DFT results

## single oxygen vacancy near the interface between (100)-oriented orthorhombic Hf₀.₅Zr₀.₅O₂ and the amorphous SiO₂ beneath it, distance to interface 1 = 5.7 Å, in a-SiO₂, Si coordination number 2
TASK results
remark: one site in one model; shallow levels aren't counted; includes a wider rearrangement of the stack
preferred charge state with E_F at the top of the valence band of orthorhombic Hf₀.₅Zr₀.₅O₂: 2 e
stable charge state with the Fermi level at the CBM of orthorhombic Hf₀.₅Zr₀.₅O₂: 0.00 e